{"formula": "Ag3 Ru1 Sc4", "sg": "P4/mmm, tetragonal", "case": "(110) facet, 11.5 Å thick layer", "xc": "r²SCAN", "E_vac − E_F [eV]": 3.7}
{"formula": "Pt1 Ta1", "sg": "Pmma, orthorhombic", "case": "(110) facet, 8.7 Å thick layer", "xc": "HSE06", "E_vac − E_F [eV]": 4.5}
{"formula": "Te6 Ti1 Zr2", "case": "2D sheet", "xc": "HSE03", "E_vac − E_F [eV]": 5.0}
{"formula": "Hf2 Ni1 Ta1", "sg": "P4/mmm, tetragonal", "case": "(110) facet, 6.6 Å thick layer", "xc": "HSE06", "E_vac − E_F [eV]": 4.1}
{"formula": "SrPdP", "sg": "P213", "case": "(001) surface, 9.5 Å film", "xc": "HSE06", "E_vac − E_F [eV]": 3.6}
{"formula": "Ag1 Al5 Co2 Cu2", "sg": "Cm, monoclinic", "case": "(010) facet, 8.0 Å thick layer", "xc": "HSE06", "E_vac − E_F [eV]": 4.6}
{"formula": "BaNiO2", "case": "(100) film, about 14 Å thick, with Se for the outermost O", "xc": "PBEsol", "E_vac − E_F [eV]": 3.7}
{"formula": "Fe2 Mn1 Ni1", "sg": "P3m1, trigonal", "case": "(11-20) facet, 6.1 Å thick layer", "xc": "LDA", "remark": "doubtful: the cells may differ in a second way, such as a distortion that only some of them made, so their differences needn't come from the stated change", "E_vac − E_F [eV]": 4.0}
{"formula": "C1 O2 Rb1", "sg": "Pbam, orthorhombic", "case": "(010) facet, 11.3 Å thick layer", "xc": "LDA", "remark": "doubtful", "E_vac − E_F [eV]": 4.1}
{"formula": "Ti2Cr2C3", "sg": "R-3m", "case": "(10-11) surface, 10.1 Å film", "xc": "PBEsol", "E_vac − E_F [eV]": 4.5}
{"formula": "Cl1 H1 Lu1", "case": "neutral H vacancy in a sheet, supercell size: 24 atoms", "xc": "r²SCAN", "remark": "doubtful", "E_vac − E_F [eV]": 3.7}
{"formula": "Co1 Cu2 Ni3", "sg": "P3m1, trigonal", "case": "(11-20) facet, 6.2 Å thick layer", "xc": "r2SCAN+rVV10", "E_vac − E_F [eV]": 4.5}